First-principles data

EAM (force field) gives CoCuAl intermetallic (space group P3m1, #156) (remark: doubtful: it relaxed to a cell whose proportions differ from the given one's by over 8%; without LO-TO splitting) a highest Γ-point phonon frequency of 262 cm-1. r2SCAN gives ordered In0.6Ga0.4N (space group C2/m, #12) a computed VBM–CBM gap of 0.82 eV. rev-vdW-DF2 gives PbBrI (space group P3m1, #156) a single-crystal elastic constant C33 of 18.08 GPa and a single-crystal elastic constant C44 of 7.11 GPa. PET-OMat-S (machine-learned potential) predicts that Co2GeS2Se (space group P21) (+2.4% biaxial strain in the (010) plane) has a V/N of 15.2 Å^3/atom.